DFT results

Calculations on Al<sub>2</sub>PdCuTi<sub>2</sub> in C2/m, No. 12 with PBEsol yield a lowest zone-centre optic mode frequency (negative when imaginary) of 81.78 cm⁻¹.
Calculations on InCdAsS in R3m, No. 160 (at the lattice parameters of CdInPS) with PBEsol yield a computed VBM–CBM gap of 0.15 eV.
Calculations on AgCs<sub>3</sub>Te in P6<sub>3</sub>/m, No. 176 (-0.5% strain applied along the [0001] axis) with LDA yield an energy difference ΔE with respect to the unstrained lattice of 0.102 meV atom⁻¹ and a uniaxial stress (tension positive) of -0.179 GPa.
Calculations on GaGeO<sub>3</sub> in P-31m, No. 162 with PET-OMat-S (machine-learned potential) yield an average volume per atom of 13.1 Å³/atom.
With PET-MAD-S 1.6 (machine-learned potential), we obtain for ZnPdLaGe<sub>2</sub> in I-4m2, No. 119 (under biaxial strain of -2% in the (110) plane) an energy difference ΔE with respect to the unstrained lattice of 6.961 meV atom⁻¹ and a mean biaxial stress (tension positive) of -2.944 GPa.
With PBEsol, we obtain for Al<sub>2</sub>Ga<sub>2</sub>BP<sub>5</sub> in R3m, No. 160 a computed VBM–CBM gap of 0.85 eV.
With PBEsol, we obtain for ordered MgTe<sub>0.75</sub>S<sub>0.25</sub> in Cm, No. 8 an average volume per atom of 30.3 Å³/atom.
Calculations on chalcopyrite SnZnP<sub>2</sub> (under biaxial strain of +0.8% in the (100) plane) with LDA yield a computed VBM–CBM gap of 0.58 eV. Experiment gives unstrained SnZnP2 (I-42d) a band gap of 1.62 eV.
With PBEsol, we obtain for AlGa<sub>2</sub>BP<sub>4</sub> in Amm2, No. 38 (-3% strain applied along the [010] axis) (remark: doubtful) a static k value of 12.1.
Calculations on Rb2Li2SnO4 in C2/m with revTPSS (remark: doubtful: it includes the strain energy of another functional's geometry) yield a formation enthalpy of -1.72 eV atom⁻¹.
Calculations on A15 AuNb<sub>3</sub> with PBEsol+DMFT yield a largest lasting magnetic moment of any d shell in the paramagnetic regime of 0.219 μ_B, a highest instantaneous on-site magnetic moment of the d electrons of 1.758 μ_B and a quasiparticle mass enhancement of 1.166.
With PBEsol, we obtain for Pd<sub>4</sub>ZrMg<sub>3</sub> in P4/mmm, No. 123 a formation enthalpy of -0.68 eV atom⁻¹.
Calculations on TiBa<sub>2</sub>OS<sub>3</sub> in Immm, No. 71 (at the lattice parameters of Ba<sub>2</sub>HfOS<sub>3</sub>) with PBEsol+U yield a computed VBM–CBM gap of 1.26 eV.
With r²SCAN, we obtain for PdLiKCl<sub>6</sub> in P312, No. 149 (under biaxial strain of -1.6% in the (11-20) plane) (remark: without LO-TO splitting) a highest Γ-point phonon frequency of 348 cm⁻¹.
Calculations on Ag$_{2}$CdVS$_{2}$Te$_{2}$ in Fmm2 with PET-OMat-S (machine-learned potential) yield a lowest zone-centre optic mode frequency (negative when imaginary) of 38.30 cm⁻¹.
With r²SCAN, we obtain for Mg<sub>3</sub>BN<sub>3</sub> in P4/mmm, No. 123 (under biaxial strain of +0.8% in the (001) plane) a relative change in the (001) interplanar spacing of -0.278 %.